When monoclinic Tl2Hg3S4 (space group C2/c, monoclinic) is calculated with revTPSS, the unit-cell parameter a is 11.638 angstrom, the b-axis lattice constant is 6.728 angstrom, the c lattice constant is 13.086 angstrom and the lattice parameter β is 115.04 deg.